Simulation summary

Ba3ZnO4 (R-3c) was studied in DFT-r2SCAN, where its heat of formation equals -2.5 eV per atom. Cr4OF11 (P1) was studied in r2SCAN+U, where its heat of formation equals -2.9 eV per atom. Within r2SCAN+rVV10, InGaSeS2 (Cmc21) is found to have a heat of formation of -0.8 eV per atom. Within DFT-r2SCAN, Zn(OH)2 (P212121) is found to have a heat of formation of -1.3 eV per atom. As measured, it has a formation enthalpy of -643.25 kJ/mol (298 K).